DFT results

P-4m2 InGaSb2(100) [zincblende (110)] on C2/c SrAl4O7(001)
functional: r2SCAN+rVV10
ideal work of separation: 0.89 J/m2
d_min (film–substrate): 2.16 Å
interface dipole (ID): 0.45 eV

Fm-3m SrO(100) on Pnma GeSe(001)
functional: r2SCAN+rVV10
ideal work of separation: 0.79 J/m2
d_min (film–substrate): 1.87 Å
interface dipole (ID): -2.32 eV

Pd (111) [Fm-3m]/NiCl2 (0001) [R-3m] interface
functional: r2SCAN+rVV10
remark: this method failed a lab check: work of separation
ideal work of separation: 0.57 J/m2

Pm-3m Rb3AuO(110) on Cc Ga2Se3(010)
functional: r2SCAN+rVV10
ideal work of separation: 1.03 J/m2
d_min (film–substrate): 1.75 Å
interface dipole (ID): -2.45 eV

Ca3SnO (110) [Pm-3m]/InGaP2 (100) [P-4m2] [zincblende (110)] interface
functional: r2SCAN+rVV10
ideal work of separation: 1.43 J/m2
d_min (film–substrate): 2.72 Å
interface dipole (ID): -2.76 eV

Cu(001) on KCl(110) (rock salt structure)
functional: r2SCAN+rVV10
remark: this method failed a lab check: a work of adhesion's change between two substrates
ideal work of separation: 0.50 J/m2
work of adhesion (limited to the metal's work of cohesion): 0.50 J/m2
wetting angle: 139 °

Cs (100) [Im-3m]/Nb6C5 (021) [C2/m] interface
functional: r2SCAN+rVV10
ideal work of separation: 1.00 J/m2
d_min (film–substrate): 3.19 Å
work function of Cs minus that of Nb6C5: -1.38 eV

Lu (0001) [P63/mmc]/CaZn2As2 (0001) [P-3m1] interface
functional: r2SCAN+rVV10
remark: this method failed a lab check: work of separation
ideal work of separation: 2.26 J/m2